Computed values

DD-r2SCAN run on elemental silicon, substitutional Ge paired with substitutional Pt, net magnetization 1 μB (q = +1), 0 μB (q = 0) (remark: the spin is unsure; the pair isn't bound at some charges; the carrier changes its orbital on the way; such barriers missed their lab check, and real ones can be far lower) finished: Marcus barrier for hole capture in charge state 0 = 0.09 eV